Computed values

| Crystal | Symmetry | System | Theory | Result |
|---|---|---|---|---|
| AuPS4 | P-1 | holes | HSE06 + spin-orbit coupling | Seebeck coefficient at 300 K (doping 1e+18 per cm³) 525 μV/K; Seebeck coefficient at 300 K (doping 1e+19 per cm³) 329 μV/K; Seebeck coefficient at 300 K (doping 1e+20 per cm³) 149 μV/K; Seebeck coefficient at 300 K (doping 1e+21 per cm³) 46 μV/K |
| Ba4B2ON4 | Cmce | electron transport | r2SCAN + spin-orbit coupling | Seebeck coefficient at 900 K (doping 1e+18 per cm³) -736 μV/K; Seebeck coefficient at 900 K (doping 1e+19 per cm³) -537 μV/K; Seebeck coefficient at 900 K (doping 1e+20 per cm³) -339 μV/K; Seebeck coefficient at 900 K (doping 1e+21 per cm³) -147 μV/K |